{"formula": "fluorinated monoclinic HfO2(-111), with 18.3 F per nm²", "case": "one impact of a neutral 25 eV Ar atom, incident at 55° from the normal, on a line that passes 1.61 Å from F 1.2 Å above the top and 1.79 Å from F 0.3 Å above the top, slab at 0 K", "xc": "r2SCAN+rVV10 on r2SCAN geometries", "remark": "not checked against measurements; one trajectory, not a mean; too near zero to tell its sign", "total-energy difference, final state (relaxed slab, departed species at rest) minus initial state (undisturbed slab, free projectile) [eV]": 0.02}
{"formula": "hydroxylated α-cristobalite SiO2(101) (single silanols, 4.9 OH/nm²)", "case": "band of the symmetric C-H stretch of CH3 bonded to C (2 modes per cell) at the reacting site after the step O-H* + Hf(MeCp)2Me(OMe) → O-Hf(MeCp)2Me* + MeOH, simulation cell of 1.6 nm²", "xc": "r2SCAN+rVV10", "remark": "not checked against measurements; the product may have lower forms", "I_IR per cell (E ⊥ surface) [km/mol]": 0.4}